DFT results

According to PBEsol, MgCd2ZnSe4 in P1, #1 has a lattice constant a of 4.190 Å, a lattice constant b of 7.273 Å and a lattice constant c of 7.288 Å.